{"compound": "InAl2YO6", "space_group": "R-3", "method": "SevenNet-l3i5 (machine-learned potential)", "formation energy [eV per atom]": -2.63}
{"compound": "HgAg2SiO4", "space_group": "Pmn2_1", "method": "DFT-LDA", "remark": "doubtful: it includes the strain energy of another functional's geometry", "formation energy [eV per atom]": -1.29}
{"compound": "D03-ordered triiron aluminide", "system": "+3.6% biaxial (111) strain at constant perpendicular cell length", "method": "HSE06 hybrid DFT", "lowest optical phonon at the zone centre (negative if imaginary) [cm⁻¹]": 172.3}
{"compound": "AlAg3", "space_group": "Cmmm", "system": "constrained to the Zn3Al lattice", "method": "PET-MAD-S 1.6 (machine-learned potential)", "remark": "without LO-TO splitting", "highest zone-center phonon frequency [cm⁻¹]": 279}
{"compound": "ordered Cu2ZnSiSe0.5S3.5", "space_group": "Pm", "method": "DFT (PBEsol)", "remark": "doubtful", "static dielectric constant": 9.9}
{"compound": "moganite (silicon dioxide)", "system": "+1.5% biaxial (010) strain at constant perpendicular cell length", "method": "r2SCAN meta-GGA", "static dielectric constant": 4.3, "experiment": "unstrained SiO2 (amorphous, fused quartz): static permittivity = 3.9 (at 1 MHz)"}
{"compound": "Sr4As2HBr", "space_group": "R-3m", "method": "r2SCAN meta-GGA", "formation energy [eV per atom]": -1.44}
{"compound": "ordered In0.5Ga0.5As0.25P0.5Sb0.25", "space_group": "P2", "method": "HSE06 hybrid DFT", "theoretical band gap [eV]": 0.61}
{"compound": "Th2NAsO", "space_group": "P3m1", "system": "+1.5% biaxial (0001) strain at constant perpendicular cell length", "method": "r2SCAN+D3(BJ)-ATM", "theoretical smallest direct gap [eV]": 1.409}
{"compound": "LiTaPtHg", "space_group": "F-43m", "method": "HSE12s", "theoretical band gap [eV]": 1.35}
{"compound": "InZr2N MAX phase", "system": "uniaxial strain ∥ [0001]: +1.5%", "method": "PET-OMat-S (machine-learned potential)", "lowest optical phonon at the zone centre (negative if imaginary) [cm⁻¹]": 61.04}
{"compound": "TiO2(B)", "space_group": "C2/m", "system": "+0.5% uniaxial strain along [001]", "method": "HISS", "theoretical band gap [eV]": 5.13, "experiment": "TiO2 (TiO2 (B), C2/m): band gap = 3.0 eV (n-type)"}